Calculated properties

Calculations on AgI4Sc (P2/m) with LDA (remark: doubtful) yield an electron effective mass m* of 0.94 m₀.
With GGA-PBEsol, we obtain for PbTe2Zn (P-4m2) a crystal density of 6.119 g/cc, a mean nearest-neighbour distance of 2.765 Å, a unit-cell parameter a of 4.481 Å, a lattice parameter c of 7.131 Å and a mean distance between the lead site and the 4 closest atoms of 3.102 Å.
With LDA, we obtain for AlN2P (P-6m2) a near-Fermi-level density of states (DOS, window half-width ≈ 0.2 eV) of 0.378 states/eV per atom and a mean Fermi speed of 5.186 10⁵ m/s.
When CaF2 (Fm-3m) is measured, the formation enthalpy is -1219.6 kJ/mol. Calculations on CaF2 (Pmc2_1) with GGA-PBEsol yield a formation energy from the elements of -3.78 eV per atom.
With PBE+D3(BJ), we obtain for MoS3SeV (P3m1) a near-Fermi-level density of states (DOS, window half-width ≈ 0.2 eV) of 0.249 states/eV per atom, a degree of spin polarisation around E_F of -28.97 % and a largest local magnetic moment (spin contribution) of 0.647 μB.
Calculations on GeNiTi (Pnma) with GGA-PBE yield an atomic volume of 14.0 A^3/atom.
With CHGNet 0.3.0 (machine-learned potential), we obtain for cuprite (Cu2O) (+1.6% isotropic strain within the (001) plane) a strain energy of 0.521 meV/atom and a mean in-plane stress σ_∥ (positive = tensile) of 0.283 GPa.
With rigid-ion Morse (force field), we obtain for MgO3Zn2 (P3m1) an atomic volume of 11.8 A^3/atom.
Calculations on ReS8Sn2Ta (Pmm2) with r²SCAN+D3(BJ) yield a near-Fermi-level density of states (DOS, window half-width ≈ 0.4 eV) of 0.263 states/eV per atom.
Calculations on anti-CdI2-type CTa2 (+1% isotropic strain within the (0001) plane) with MS2 yield a near-Fermi-level density of states (DOS, window half-width ≈ 0.2 eV) of 0.234 states/eV per atom, a strain energy of 4.677 meV/atom and a mean in-plane stress σ_∥ (positive = tensile) of 5.628 GPa.
Calculations on AlAsGaSb (Pmm2) (-3% isotropic strain within the (001) plane) with SevenNet-0+D3(BJ) (machine-learned potential) yield an atomic volume of 25.0 A^3/atom.
Calculations on Sb (Pm-3m) with LDA yield a mean Fermi speed of 15.65 10⁵ m/s.
Calculations on BaO6SrV2 (P-6m2) (NSP calculation) with r²SCAN yield a calculated energy gap of 0.00 eV.
Calculations on wolframite-type ScTaO4 (P2/c) with r²SCAN yield a crystal density of 6.842 g/cc, a mean nearest-neighbour distance of 1.957 Å, a unit-cell parameter a of 4.816 Å, a cell parameter along the b axis of 5.703 Å, a lattice parameter c of 5.125 Å and a conventional-cell β of 91.43 deg.
Calculations on BaCaHf2O6 (P4mm) with GGA-PBE yield a hole conductivity effective mass (directional harmonic mean) of 1.775 m₀.
With GFN1-xTB (tight binding), we obtain for tetragonal AgI (+1.5% isotropic strain within the (001) plane) (remark: doubtful: it relaxed to a cell whose proportions differ from the given one's by over 8%) a lowest Γ-point phonon frequency excluding acoustic modes (imaginary reported as negative) of -33.56 cm⁻¹.
With GGA-PBEsol, we obtain for HfN2Nb (P-6m2) a Debye temperature from elastic constants of 583.8 K.
With SevenNet-l3i5 (machine-learned potential), we obtain for HfZr (P-6m2) an atomic volume of 23.0 A^3/atom.
With MACE-MPA-0 (machine-learned potential), we obtain for AlGa3InSb5 (Imm2) a lowest Γ-point phonon frequency excluding acoustic modes (imaginary reported as negative) of 41.55 cm⁻¹.
Calculations on AsTi (Fm-3m) with r²SCAN yield a near-Fermi-level density of states (DOS, window half-width ≈ 0.2 eV) of 0.764 states/eV per atom, a mean Fermi speed of 4.502 10⁵ m/s, an isotropic shear modulus μ (Hill approximation) of 72.93 GPa, a Hill-averaged Young's modulus of 183.1 GPa, an elastic constant C11 of 291.9 GPa and an elastic constant C12 of 41.16 GPa.
With r²SCAN, we obtain for Ba2FeNbO6 (Amm2) (NSP calculation) (remark: doubtful) a near-Fermi-level density of states (DOS, window half-width ≈ 0.4 eV) of 0.419 states/eV per atom.
Calculations on CNTiV (P4/mmm) (at the lattice parameters of TiNbCN) with PET-MAD-S 1.6 (machine-learned potential) (remark: without LO-TO splitting) yield a highest phonon wavenumber at q = 0 (without LO–TO splitting) of 544 cm⁻¹.
With PET-MAD-S 1.6 (machine-learned potential), we obtain for Ga2Sr (P6/mmm) a formation energy from the elements of -0.62 eV per atom.
Calculations on Sn2PbSi (P-4m2) with GGA-PBEsol yield an elastic constant C33 of 65.56 GPa, an elastic constant C44 of 25.88 GPa, a VRH Poisson's ratio of 0.300, a speed of sound (longitudinal, polycrystalline) of 3.427 km s⁻¹, a polycrystalline shear wave velocity of 1.833 km s⁻¹ and a Debye temperature from elastic constants of 191.9 K.
With GGA-PBEsol, we obtain for In2N3Sc (Cmc2_1) a calculated min. direct gap of 1.701 eV.
With r²SCAN, we obtain for La2LiNiSb4 (P-4m2) (+2% isotropic strain within the (100) plane) an atomic volume of 25.8 A^3/atom.
Calculations on AlGa2Sb3 (I-4m2) with GGA-PBEsol yield an atomic volume of 28.8 A^3/atom.
With GGA-PBEsol, we obtain for ZrW3Si4 (Pmm2) a formation energy from the elements of -0.19 eV per atom.
Calculations on GeSi2O6 (C222) (+3% uniaxial strain along [010], other dimensions held) with GGA-PBE yield a tension-positive uniaxial stress of 4.465 GPa.
Calculations on HfO3Sr (Pm-3m) (under 20 GPa) with optB88-vdW yield an atomic volume of 12.6 A^3/atom.
With r²SCAN, we obtain for Cu2O3Sr (Cmmm) (under 4.5 GPa) (remark: without LO-TO splitting) a highest phonon wavenumber at q = 0 (without LO–TO splitting) of 617 cm⁻¹.
With GGA-PBEsol, we obtain for vacancy-ordered double perovskite Cl6Cs2Hf (+1.5% isotropic strain within the (110) plane) an atomic volume of 31.3 A^3/atom.